{"formula": "tetragonal RbMgInF4", "sg": "I4mm", "xc": "RPA@r2SCAN", "formation energy per atom [eV per atom]": -2.96}
{"formula": "AgZn2AlSe4", "sg": "I-42m", "xc": "PET-OMAD-S (machine-learned potential)", "formation energy per atom [eV per atom]": -0.62}
{"formula": "rhombohedral CdBe2Zn2Se5", "sg": "R3m", "xc": "r2SCAN+SOC", "remark": "doubtful: it includes the strain energy of another functional's geometry", "formation energy per atom [eV per atom]": -0.79}
{"formula": "tetragonal FrCdICl2", "sg": "P4/mmm", "xc": "PET-MAD-S 1.6 (machine-learned potential)", "formation energy per atom [eV per atom]": -1.60}